Computed values

Rh₂SrBaO₆ (P3m1) by DFT (LDA) (remark: doubtful: it includes the strain energy of another functional's geometry) -> formation energy per atom -2.05 eV/atom
lanthanum aluminate (P3m1) by SevenNet-0 (machine-learned potential) -> formation energy per atom -2.81 eV/atom [measured: La2Al2O6 (R-3c): formation enthalpy = -3588 kJ/mol, or -3.7185 eV/atom (298 K)]
silver aluminum selenide (P4₂/m) by AM05 -> formation energy per atom -0.51 eV/atom
Ta3WS6 (R3) by DFT-PBEsol -> formation energy per atom -0.87 eV/atom
Zr3PtNiAgAl3 (P-62c) by DFT (r2SCAN) -> formation energy per atom -0.71 eV/atom
Fe2InN (P63/mmc) by DFT-PBEsol -> formation energy per atom -0.04 eV/atom
Hf₇Si (I4/mmm) by LAK -> formation energy per atom 0.06 eV/atom
V₂ClI₅ (Amm2) by r2SCAN+rVV10 -> formation energy per atom -1.08 eV/atom